DFT results

With ωB97X-D3(BJ), we obtain for gaseous Sc(OAc)3 (name: tris(acetato)scandium) a Sc–O interatomic distance (central atom to ligand) of 2.128 Å, a smallest angle subtended at scandium by two bonded oxygen atoms of 62 degrees and a widest O–Sc–O angle of 153 degrees.